DFT results

Sc2HfCu [P4/mmm], -1% uniaxial strain along [001]; DFT (r2SCAN); near-Fermi-level density of states (DOS, window half-width ≈ 0.2 eV) 1.032 states/eV per atom; Fermi velocity averaged over the Fermi surface 2.731 10⁵ m/s; ΔE vs. the undeformed cell 0.620 meV/atom; uniaxial stress (+ tensile, − compressive) -0.860 GPa